Calculated properties

Crystal  Symmetry  Method  E_form [eV per atom]
Ni2BiTe  Pbcm, No. 57  r2SCAN  -0.08
MgHf2S4  C2/m  r2SCAN  -1.68